Simulation summary

Formula & Symmetry & Case & Functional & Remark & Result \\
\hline
sinoite (disilicon dinitride oxide) & - & F_O, M_tot = 1 μ_B at q = 0, M_tot = 0 μ_B at q = -1, metastable state at q = 0 & DD-r²SCAN & one charge is never the lowest (negative U); it has rearranged away from the named sites; such values missed their lab check & reorganisation energy λ for q = 0, starting at the q = -1 equilibrium geometry 2.43 eV; reorganisation energy λ for q = -1, starting at the q = 0 equilibrium geometry 3.31 eV \\
gas-phase dissociative electron attachment e⁻ + SeH(OSiMe3) → Se(OSiMe3)⁻ + H & - & - & B2GP-PLYP-D3(BJ)//ωB97X-D3(BJ) & not checked against measurements & thermodynamic threshold (T = 0 K) 0.89 eV \\
the reaction Mo(N(CH3)2)* + H* → Mo* + HN(CH3)2* on Mo/Si-terminated tetragonal MoSi2(110) & - & - & RPBE//rev-vdW-DF2 & the saddle is only one stage's, and another may be higher; DFT didn't follow the whole path & activation barrier from reactants adsorbed at infinite separation 1.04 eV \\
aqueous acid attack by H3O⁺ on cluster-modeled ZrO2 (Zr(OH)3-OZr(OH)3) with hydrolytic Zr-O bond rupture & - & extra explicit H2O: 3, etchant: 1 mol/L, reaction type: hydrolysis & ωB97M-V/C-PCM//B3LYP-D4 & this method missed its lab check; includes the metal's uptake of water; the metal may hold too few waters; forms with a further bridge, which can be much lower, were left out & reactant-complex free energy at 25 °C, referenced to the free reactants -150.8 kJ mol⁻¹; Gibbs energy of activation Δ‡G from separated reactants (zirconium–oxygen bond cleavage, T = 25 °C) -91.9 kJ mol⁻¹ \\
OH adsorbed on Rh(211) precovered with 1.7 (Cp) per nm² & - & 1.78 nm² cell & RPBE//rev-vdW-DF2 & the same calculation in rev-vdW-DF2 missed its lab check on clean surfaces; the search may have missed a lower arrangement of the layer; the clean surface's cell may differ in width & weakening of adsorption relative to the clean surface (positive if weaker) 0.05 eV \\
2H-aluminum nitride & - & Cr_Al, charge -2, spin 5/2, about C3v symmetry, nucleus: Al with 4 N at 1.82 to 1.92 Å, 3.0 Å from the atom with the most spin, mean of 3 alike & HSE06 & the isotropic part lacks core polarization & isotropic hyperfine parameter a for ²⁷Al 1.72 MHz; ²⁷Al anisotropic hyperfine constant b (A∥ = a + 2b) 0.54 MHz \\
SiC (silicon carbide) & #186 & V substituting for Si at the C-core basal-plane 90° Shockley partial, 4H polytype, Burgers vector 1/3⟨1-100⟩, line along ⟨11-20⟩, glide plane (0001), core structure: glide set, with the single-period reconstruction, one defect per 12.3 Å of line & r2SCAN & this method missed its lab check in Si & dislocation binding energy for a Fermi level 0.51 eV above the valence band maximum, positive if attractive 1.15 eV; dislocation binding energy for a Fermi level 2.07 eV above the valence band maximum, positive if attractive 1.14 eV \\
hexagonal La2O3 & P-3m1 & N on O's site, net spin 0 μB at charge +1 and 1 μB at charge 0, in a metastable form at charge 0 & HSE06 & one charge is never the lowest (negative U) & mass-weighted structural difference ΔQ = (Σ mi ΔR_i²)^½ between charge states +1 and 0 4.29 amu^½ Å; largest atom displacement on changing charge state, +1/0 0.36 Å \\
a 5-layer stack of MoSe2 in AbA CaC AbA CaC AbA stacking & - & sites lettered from the bottom, anions in capitals & rev-vdW-DF2 & not checked against measurements; sensitive to the choice of valence shells & binding energy per pair of adjacent layers 22.59 meV Å⁻² \\
β-Si3N4(0001) (NH2: 6.0/nm², NH: 6.0/nm²) & - & reaction N-Zr(NH2)(NMe2)2* + NH3 → N-Zr(NH2)2(NMe2)* + HNMe2 (co-reactant's ligand exchange; following N-H* + Zr(NMe2)4 → N-Zr(NMe2)3* + HNMe2 and then N-Zr(NMe2)3* + NH3 → N-Zr(NH2)(NMe2)2* + HNMe2; the grafted Zr is bonded to one NH and one NH2 of the surface), computational cell spanning 1.50 nm^2 & HSE06-D3(BJ)//r²SCAN+rVV10 with a ωB97M-V cluster correction & not checked against measurements; includes a rearrangement of the surface & adsorption energy E_ads of the reactant (negative = exothermic) -0.56 eV \\
Si-on-Ga substitution near the Si3N4/polar Al0.25Ga0.75N interfaces & - & in Al0.25Ga0.75N, 1.5 Å from interface 2 (Al0.25Ga0.75N (000-1), N face, against Si3N4), 4 N neighbours & HISS & one site in one model; one charge is only metastable; the same calculation in HSE06 missed its lab check & +1/-1 trap level above the Al0.25Ga0.75N valence band edge 4.63 eV \\
amorphous In-Zn oxide (In:Zn = 1:1) & - & O atom (bonded to 1 In and 2 Zn; to 2 In and 2 Zn without the defect; 3.05 Å from the defect) at an O vacancy (charge +2; the missing O was bonded to 2 In and 2 Zn; nearest metals Zn at 2.1 Å, In at 2.3 Å, Zn at 2.5 Å, In at 3.0 Å and In at 3.6 Å) & LAK on r²SCAN geometries & such values missed their lab check; a learned potential made the glass; includes a lasting rearrangement of the glass; the sign means little, as η is near 1 & ¹⁷O quadrupolar coupling constant C_Q 1.73 MHz \\
CH3NCCH2(ads) → CH2CNCH2(ads) + H(ads) on Al/Cu-terminated η2-CuAl(001) in the b < c < a axis setting & - & - & harmonic transition-state theory on rev-vdW-DF2 & this method missed its lab check on barriers; the barrier may be too low, as DFT didn't follow the whole path & log10 of the forward rate coefficient in s⁻¹ at 200 °C -1.6; log10 of the forward rate coefficient in s⁻¹ at 300 °C 0.9; log10 of the forward rate coefficient in s⁻¹ at 400 °C 2.7; log₁₀(k_−1/s⁻¹), reverse step, per site with θ = 1 for each reacting adsorbate, T = 300 °C 5.2; log₁₀ of the surface reaction probability per collision from the gas phase at 300 °C 0.0 \\
ScAl & #221 & Nb_Al & RPBE on r²SCAN geometries & not checked against measurements & solution energy of Nb relative to bulk Nb and bulk Al 0.24 eV \\
Si(100)-(2×1), with one Br on each dimer atom & - & one impact of a neutral 25 eV Ne atom, incident along the normal, on a line that passes 0.93 Å from Br 2.1 Å above the top and 0.70 Å from Si at the top, slab at 0 K, depths below the host's highest atom, negative above it & r²SCAN molecular dynamics & one trajectory, not a mean & ΔE_pot(t = 25.3 fs) 2.07 eV; ΔE_pot(t = 30.5 fs) 1.00 eV; ΔE_pot(t = 68.4 fs) 6.12 eV; ΔE_pot(t = 113.5 fs) 9.92 eV; ΔE_pot(t = 165.4 fs) 12.19 eV; ΔE_pot(t = 208.8 fs) 11.23 eV \\
ordered In0.25Al0.75As & #215 & Sr_Al, atomically ordered alloy & r2SCAN & - & number of unpaired electrons per defect of charge 0 1; number of unpaired electrons per defect of charge -1 0.0 \\
bilayer of WSiGeN4 (N-Ge-N-W-N-Si-N from the bottom) on MoSi2N4 in AbBcBbA CbBaBbC stacking & - & bottom-up stacking notation, uppercase anions, strained into a commensurate 1×1 cell & HSE06 on r²SCAN+rVV10 geometries & not checked against measurements & calculated Eg 2.15 eV \\
CH3 on Al-terminated RuAl(100) with 5.6 Cl atoms per nm² preadsorbed & - & periodic surface cell of 1.07 square nanometres & optB88-vdW//rev-vdW-DF2 & the same calculation in rev-vdW-DF2 missed its lab check on clean surfaces; the search may have missed a lower arrangement of the layer & E_ads (negative if bound) -2.16 eV; weakening of adsorption relative to the clean surface (positive if weaker) 0.22 eV \\
rearranged form of bare monoclinic HfO2(001), then modified (added HCl: 5.7 per nm²) & - & recoil ejection of HfCl from the surface, kick away from the surface along its normal, on HfCl as a whole, 5 Hf-O and 1 Hf-Cl anchoring bonds, Hf 2.21 Å below the topmost atom, 1.06 nm² cell, 0 K & RPBE on r²SCAN geometries & not checked against measurements & rigid separation energy of neutral HfCl from the surface (no atoms relaxed) 17.54 eV \\
clean Ru(0001) & - & band of the antisymmetric C-H stretch of CH3 bonded to C (4 modes per cell) at the reacting site before the step ZnEt* → Zn* + Et* (earlier: ZnEt2 dissociates at its bond to Et), slab model with a cell area of 1.0 nm² & rev-vdW-DF2 & - & average length of the stretching bonds 1.103 Å \\
interstitial Au in amorphous Si3N4 & - & charge q = +3, EF − E_VBM = Eg/2, mean of the per-cell minimum-energy sites & r2SCAN & not checked against measurements; a learned potential made the glass; charge or spin leaves the guest in some cells; the guest binds to a flaw of the glass in some cells & solution energy referenced to bulk Au 6.62 eV; solution energy relative to an isolated Au atom 3.19 eV \\
Sc-doped GaAs (F-43m, 6.25% of Ga sites substituted, 1.4×10²¹ cm⁻³) & - & neutral dopants in a periodic supercell, undoped r2SCAN lattice parameters, without SOC & r2SCAN & the same calculation in HSE06 missed its lab check & calculated doping-induced change in the separation of the host-like conduction and valence band edges 0.297 eV \\
rutile tin dioxide & - & Os_Sn, M_tot = 2 μ_B at q = +2, M_tot = 3 μ_B at q = +1, metastable state at q = +2 & DD-r²SCAN & - & mass-weighted structural difference ΔQ = (Σ mi ΔR_i²)^½ between charge states +2 and +1 1.62 amu^½ Å; largest atom displacement on changing charge state, +2/+1 0.09 Å \\
elementary step HCHO* → HCO* + H* on the Ir(111) surface precovered by 2.5 Me-amd nm⁻² & - & 1.61 nm² cell, Me-amd: N,N'-dimethylacetamidinate & rev-vdW-DF2 & not checked against measurements & reaction energy relative to isolated adsorbed species, without coadsorbate interactions -0.57 eV \\
indium zinc oxide (amorphous, 5 In per 1 Zn) & - & O atom (bonded to 4 In; 2.98 Å from the defect) at an O vacancy holding one H (charge -1; as H on metal; the missing O was bonded to 4 In; nearest metals In at 2.0 Å, In at 2.2 Å, In at 2.3 Å, In at 2.4 Å and Zn at 3.3 Å) & r2SCAN & not checked against measurements; a learned potential made the glass; it may ionize in a larger cell; metals trap two of the electrons, and in HSE06 such forms are almost never as stable as charge +1; without the cell's charged background, about 0.2 eV higher per unit of positive charge; with the core hole its sign may differ & initial-state contribution to the O 1s binding energy shift from the average over O atoms in the defect-free film -0.11 eV; ΔEB(O 1s, initial state) with respect to the same site in the defect-free cell -0.08 eV \\
gaseous PbOCl & - & name: chlorooxolead & G0W0@ωB97X-D3(BJ)//ωB97X-D3(BJ) & not checked against measurements & ionisation energy of occupied level 1, counted from the highest, degenerate levels grouped 10.4 eV; ionisation energy of occupied level 2, counted from the highest, degenerate levels grouped 10.7 eV; ionisation energy of occupied level 3, counted from the highest, degenerate levels grouped 10.8 eV; ionisation energy of occupied level 4, counted from the highest, degenerate levels grouped 11.4 eV; ionisation energy of occupied level 5, counted from the highest, degenerate levels grouped 11.4 eV; ionisation energy of occupied level 6, counted from the highest, degenerate levels grouped 11.5 eV \\
monoclinic zirconium dioxide & #14 & La_Zr–La_Zr complex, charge -1, spin 1/2, about C1 symmetry, nucleus: O with 3 Zr at 2.06 to 2.15 Å, 2.56 Å from the atom with the most spin & DD-PBE0 on HSE06 geometries & this charge is never the stable one & isotropic hyperfine parameter a for ¹⁷O -13.6 MHz; axial component of the ¹⁷O hyperfine tensor, (A∥ − A_iso)/2 -12.2 MHz; integrated spin magnetization in the atom's Voronoi volume 0.071 electrons \\
the gas-phase abstraction TiCpCl3 + GeH3 → TiCpCl2 + GeH3Cl & - & - & ωB97X-D3(BJ) & - & Hirshfeld stockholder charge on the first product's titanium atom 0.36 e; distance between the newly bonded Ge and Cl atoms in the second product 2.15 Å; Ge–Cl Mayer bond order in the second product (new bond) 1.01; Hirshfeld charge on Ge in the second product 0.33 e \\
Ta2AlC & #194 & Cl at a vacancy trap on the C sublattice, Cl adjacent to 6 Ta and 6 C & r²SCAN+rVV10 on rescaled r²SCAN geometries & not checked against measurements; a site further from the vacancy may bind it more & ZPE-uncorrected E_bind(Cl_i–vacancy) with attraction taken as positive -1.10 eV; trapping energy of interstitial chlorine at the vacancy (positive if trapping is favourable, including r2SCAN zero-point energy) -1.10 eV \\
gaseous SH(NEtMe) & - & name: (ethylmethylamido)hydridosulfur & G0W0@ωB97X-D3(BJ)//ωB97X-D3(BJ) & - & ionisation energy of occupied level 7, counted from the highest, degenerate levels grouped 14.9 eV; ionisation energy of occupied level 8, counted from the highest, degenerate levels grouped 16.0 eV; ionisation energy of occupied level 9, counted from the highest, degenerate levels grouped 16.3 eV; ionisation energy of occupied level 10, counted from the highest, degenerate levels grouped 19.4 eV \\
Ga solute at the CSL-matched Mo(110)‖Ru(0001) interface & - & one solute per 1.05 nm² of interface, lattice-matched at 15:16 surface cells with a 24.7° twist, mismatch strain of 3% and 0.9% taken up by Ru & RPBE & the same calculation in r2SCAN missed its lab check; an idealized interface, with no sites tried inside the Ru & change in ideal work of separation per segregant atom, Rice-Wang thermodynamic model, segregant on the Mo fracture surface (negative if embrittling) -0.78 eV \\
clean Ge(001)-2×1 & - & reaction SiH3Cl(g) → SiH2Cl* + H* (dissociative adsorption; SiH2Cl goes to the Sn atom and H to the Ge atom) at neighbouring atoms of two dimers in one row (bare Ge and bare Sn), 2.56 nm² cell & transition-state theory on RPBE//r²SCAN+rVV10 & r2SCAN+rVV10 missed its lab check on barriers & log10 of the reaction rate per free site in s⁻¹ from the gas at 1 Torr and 300 °C -5.6; log10 of the reaction rate per free site in s⁻¹ from the gas at 1 Torr and 400 °C -4.5; log10 of the reaction rate per free site in s⁻¹ from the gas at 1 Torr and 500 °C -3.7 \\